| Compound | Space group | Case | Functional | Remark | Result |
|---|---|---|---|---|---|
| adsorbate-free W(110) | - | C atom (in C5H13O2Si; bonded to 2 H and 2 C) of reacted Si(nPr)(OMe)3 (split into C5H13O2Si (on W) and CH3O (on W)), adsorbed at an areal density of 0.67/nm² | r²SCAN ΔSCF on r²SCAN+rVV10 geometries | not checked against measurements; other products may be lower; a charge-transfer final state, so the main line may lie higher | core-level C 1s binding-energy shift (relative to C bonded to 2 H and 2 C in gaseous Si(nPr)(OMe)3, after adding the adsorbate-free surface's work function) -0.71 eV; final-state (screening) part of the C 1s shift (relative to C bonded to 2 H and 2 C in gaseous Si(nPr)(OMe)3, after adding the adsorbate-free surface's work function) -1.60 eV |
| low-cristobalite SiO2 (101) facet terminated by single silanols at 4.9/nm² | - | C atom (in C2H7GaN; bonded to 2 H, C and Ga) of the adsorbed product of the step O-GaEt2* + NH3 → O-GaEt(NH2)* + C2H6 (earlier: GaEt3 binds at O-H and loses Et as C2H6), adsorbed at an areal density of 0.61/nm² | r²SCAN ΔSCF on r²SCAN+rVV10 geometries | not checked against measurements; the product may have lower forms | ΔBE(C 1s) relative to C bonded to 2 H, C and Ga in gaseous GaEt3 0.46 eV; initial-state component of the C 1s BE shift referenced to C with 2 H, C and Ga neighbors in gaseous Ga(C2H5)3 0.96 eV; final-state (screening) part of the C 1s shift (relative to C bonded to 2 H, C and Ga in gaseous GaEt3) -0.50 eV |
| m-zirconia | - | (Nb(Zr) + C(O)) complex, charge -1, on the O site with 4 Zr at 2.15 to 2.27 Å, atom: C with 1 Nb at 1.93 Å and 3 Zr at 2.20 to 2.28 Å, part of the defect | PBEsol ΔSCF on r²SCAN geometries | such values missed their lab check; less sure, as charge may have moved towards the hole | C 1s core-level shift with respect to the carbon interstitial in the +4 charge state -10.35 eV |
| adsorbate-free Rh(111) | - | C atom (bonded to O and Co; one of 2 alike) of intact adsorbed dicobalt hexacarbonyl tert-butylacetylene, adsorbed at an areal density of 1.01/nm² | r²SCAN ΔSCF on r²SCAN+rVV10 geometries | not checked against measurements; partly dissociated, with a bond stretched by over 18%; at best metastable, as a reacted form is lower | core-level C 1s binding-energy shift (relative to C bonded to O and Co in gaseous CCTBA, a mean over 6 such atoms, after adding the adsorbate-free surface's work function) -2.47 eV; initial-state part of the C 1s shift (relative to C bonded to O and Co in gaseous CCTBA, a mean over 6 such atoms, after adding the adsorbate-free surface's work function) -0.16 eV; final-state (screening) part of the C 1s shift (relative to C bonded to O and Co in gaseous CCTBA, a mean over 6 such atoms, after adding the adsorbate-free surface's work function) -2.31 eV |
| amorphous Al2O3 with 7.2 OH per nm² | - | C atom (bonded to N and 3 C; C-N 1.44 Å, C-C 1.53 to 1.54 Å) of intact adsorbed Mo(NtBu)2(NMe2)2, coverage 0.45 per nm² | HSE06 ΔSCF on r²SCAN+rVV10 geometries | not checked against measurements; one small patch, and a learned potential made the glass; the surface is metastable, as it has a lower form; at best metastable, as a reacted form is lower; a bond of the surface opens | core-level C 1s binding-energy shift (relative to C bonded to N and 3 C in gaseous Mo(NtBu)2(NMe2)2) 0.78 eV |
| adsorbate-free Mo(110) | - | C atom (in C6H5S; bonded to H and 2 C, and to Mo of the surface; C-C 1.43 to 1.46 Å, C-surface Mo 2.23 Å; one of 2 alike) of reacted PhSH (split into C6H5S (on Mo) and H (on Mo)), adsorbed at an areal density of 0.89/nm² | r²SCAN ΔSCF on r²SCAN+rVV10 geometries | not checked against measurements; other products may be lower | core-level C 1s binding-energy shift (relative to C bonded to H and 2 C in gaseous PhSH, C-C 1.39 Å, the higher in binding energy of 2 such, after adding the adsorbate-free surface's work function) -1.71 eV; initial-state part of the C 1s shift (relative to C bonded to H and 2 C in gaseous PhSH, C-C 1.39 Å, the higher in binding energy of 2 such, after adding the adsorbate-free surface's work function) 1.08 eV; final-state (screening) part of the C 1s shift (relative to C bonded to H and 2 C in gaseous PhSH, C-C 1.39 Å, the higher in binding energy of 2 such, after adding the adsorbate-free surface's work function) -2.79 eV |
| bare Al(111) | - | C atom (bonded to 3 H and C; one of 2 alike) of intact adsorbed iPrOH, coverage 0.91 per nm² | PBEsol ΔSCF on r²SCAN+rVV10 geometries | not checked against measurements; the hole is probably overscreened in this small cell; a charge-transfer final state, so the main line may lie higher | core-level C 1s binding-energy shift (relative to C bonded to 3 H and C in gaseous iPrOH, a mean over 2 such atoms, after adding the adsorbate-free surface's work function) -0.43 eV |
| bare MgO(100) | - | C atom (in a molecule with no bond to the surface; bonded to 3 C and Ru; one of 2 alike) of intact adsorbed Ru(EtCp)2, coverage 0.71 per nm² | PBEsol ΔSCF on r²SCAN+rVV10 geometries | not checked against measurements | core-level C 1s binding-energy shift (relative to C bonded to 3 C and Ru in gaseous Ru(EtCp)2) -0.70 eV |
| NH2/H-terminated AlN(10-10) (one NH2 on each top-layer Al, one H on each top-layer N) | - | C atom (in CH6AlN2; bonded to 3 H and Al) of the adsorbed product of the step N-AlMe2* + N2H4 → N-AlMe(NHNH2)* + CH4 (earlier: AlMe3 monomer binds at N-H and loses Me as CH4), adsorbed at an areal density of 1.08/nm² | HSE06 ΔSCF on r²SCAN+rVV10 geometries | not checked against measurements; the product may have lower forms | C 1s core-level shift with respect to C bound to 3 H and Al in gaseous TMA -1.61 eV |
| bare Si(100) in the p(2×2) buckled-dimer reconstruction | - | C atom (in C4H10N; bonded to 2 H, N and C; one of 2 alike) of reacted SiH2(NEt2)2 (split into C4H12NSi (on Si) and C4H10N (on Si)), adsorbed at an areal density of 0.42/nm² | r²SCAN ΔSCF on r²SCAN+rVV10 geometries | not checked against measurements; other products may be lower | C 1s XPS binding-energy shift from gaseous BDEAS C bonded to 2 H, N and C -0.68 eV; initial-state part of the C 1s shift (relative to C bonded to 2 H, N and C in gaseous SiH2(NEt2)2) 0.85 eV; final-state (screening) part of the C 1s shift (relative to C bonded to 2 H, N and C in gaseous SiH2(NEt2)2) -1.53 eV |
| h-boron nitride | P63/mmc | (Si(B) + C(N)) complex, at the measured lattice, charge 0, atom: C with 2 B at 1.47 Å and 1 Si at 1.64 Å, part of the defect | r²SCAN ΔSCF | such values missed their lab check | C 1s core-level binding energy shift relative to substitutional C on the N site in charge state -1 1.90 eV; initial-state contribution to the C 1s core-level shift relative to substitutional C on the N site in charge state -1 2.01 eV; core-hole screening contribution to the C 1s binding-energy shift with respect to substitutional C_N with charge -1 -0.11 eV |
| β-Si3N4(0001) with 6.0 NH2 and 6.0 NH per nm² | - | C atom (in C2CoNO3; bonded to O and Co; one of 2 alike) of the adsorbed product of the step Co(CO)3(NO) → Co(CO)2(NO)* + CO, coverage 0.67 per nm² | HSE06 ΔSCF on r²SCAN+rVV10 geometries | not checked against measurements; the product may have lower forms; less sure, as electrons probably drifted into a level that the hole pulls down | C 1s core-level shift (CLS) from the C with O and Co as bonded neighbors in an isolated Co(CO)3(NO) molecule -2.81 eV |
| hydroxylated anatase TiO2(001), with 4.7 terminal OH per nm² | - | C atom (in C3H8O2Ti; bonded to H, O and 2 C) of the adsorbed product of the step (O)2Ti(OiPr)2* + H2O → (O)2Ti(OH)(OiPr)* + iPrOH (earlier: Ti(OiPr)4 binds at O-H and loses OiPr as iPrOH, then the grafted group loses OiPr as iPrOH to another O-H), coverage 0.78 per nm² | PBEsol ΔSCF on r²SCAN+rVV10 geometries | not checked against measurements; the real surface's full reconstruction is left out; the product may have lower forms | core-level C 1s binding-energy shift (relative to C bonded to H, O and 2 C in gaseous Ti(OiPr)4) -0.17 eV |
| carbon | Fd-3m | Tc(C), charge -1, atom: C with 3 C at 1.50 Å and 1 Tc at 1.82 Å, 1.8 Å from the defect | HSE06 ΔSCF on r²SCAN geometries | such values missed their lab check; one k-point can split like atoms by about 0.3 eV | ΔBE(C 1s) vs. defect-free bulk -2.91 eV |
| bare Ru(0001) | - | C atom (in C2H6N; bonded to 3 H and N; one of 2 alike) of the adsorbed product of the step SiMe3(NMe2) → SiMe3* + NMe2*, coverage 0.99 per nm² | RPBE ΔSCF on r²SCAN+rVV10 geometries | not checked against measurements; the product may have lower forms | core-level C 1s binding-energy shift (relative to C bonded to 3 H and N in gaseous SiMe3(NMe2), after adding the adsorbate-free surface's work function) -0.97 eV |
| bare zinc-blende ZnS(110) | - | C atom (bonded to 3 H and C) of intact adsorbed acetic acid, adsorbed at an areal density of 0.82/nm² | HSE06 ΔSCF on r²SCAN+rVV10 geometries | not checked against measurements | C 1s core-level shift (CLS) from the line of C with bonds to 3 H and to C in gas-phase AcOH -0.40 eV |